The reaction As2(g) → As2* (adsorption of a growth species) on clean (2×2)-reconstructed InAs(111)B surface (cell cross-section 1.92 nm² parallel to the surface) was studied in HSE06-D3(BJ)//r2SCAN+rVV10 (remark: not checked against measurements; a bond of the slab itself opens), where its ΔE_ads (negative when energetically favorable) equals -1.30 eV.